First-principles data

We ran hybrid DFT (HSE06) on a neutral gallium self-interstitial in trigonal In2GaN3 (#156) (36-atom cell) and found that its theoretical gap between filled and empty levels is 0.000 eV.
When hexagonal Ta2NbN3 (#174) is calculated with DFT (LDA), the density of states within about 0.4 eV of the Fermi level is 0.116 states/eV per atom.
When the (001) surface of TiO2 (Pnma) (4.5 Å film) is calculated with Buckingham (force field), the surface energy is 0.7 J/m2. Measurements on TiO2 (rutile, P42/mnm) find a mean surface energy of 2.2 J/m² (surface enthalpy).
We ran DFT (r2SCAN) on a cubic NbO(110) slab (#221) (13.8 Å film) and found that its work function is 3.2 eV.
When a rhombohedral PtZnGa2Al2(010) slab (#160) (4.2 Å film) is calculated with PW91, the density of states within about 0.2 eV of the Fermi level is 0.441 states/eV per atom.
When the (010) surface of MoSi2C3 (Imm2) (4.8 Å film) is calculated with DFT (PBE), the surface energy is 1.5 J/m2.
We ran rVV10 on a neutral helium interstitial defect in monoclinic MoTe2 (24-atom cell, from the pure elements) and found that its formation energy is 0.6 eV.
When orthorhombic Ti2TaVSi8 (#21) is calculated with DFT (PBEsol), the formation energy is -0.6 eV/atom.
When a rhombohedral FeNi(11-20) slab (#166) (5.0 Å film) is calculated with SevenNet-l3i5 (machine-learned potential), the surface energy is 2.0 J/m2.
When an arsenic-on-tellurium substitution (site 1 of 5) in trigonal WMo3Se3Te5 (#156) (1 in 15) is calculated with rev-vdW-DF2, the lattice constant a is 3.430 Å, the lattice constant c is 27.27 Å, the mean distance from the doped site to its 3 nearest neighbours is 2.570 Å and the change in volume per atom is -1.297 %.
We ran DFT (LDA) on a nitrogen-on-carbon substitution in rhombohedral HfTaC2 (#166) (7.14% N) and found that its density of states within about 0.4 eV of the Fermi level is 0.270 states/eV per atom.
When a rhombohedral GaAl4P5(11-20) slab (#160) (3.9 Å film) is calculated with PBE+D3(BJ), the electron affinity is 3.8 eV.
When In2GaAl2Sb5 (R3m) is calculated with PET-OMat-S (machine-learned potential), the shear modulus (Hill average) is 22.52 GPa, the Young's modulus (Hill average) is 57.31 GPa, the elastic constant C11 is 75.49 GPa, the elastic constant C12 is 27.51 GPa, the elastic constant C13 is 22.09 GPa and the elastic constant C33 is 83.25 GPa.
We ran DFT (LDA) on spinel ZnIn2O4 (#227) and found that its bulk modulus is 165 GPa.
When a hexagonal TiO(10-10) slab (#189) (16.0 Å film) is calculated with DFT (PBE), the work function is 3.6 eV. As measured, TiO (phase not stated) has a work function of 4.7 eV (photoemission spectroscopy).
When an isolated sheet of rhombohedral BiSbTe3 (#166) (2 layers) is calculated with r2SCAN+D4, the hole mass (harmonic mean over directions) is 0.454 m_e.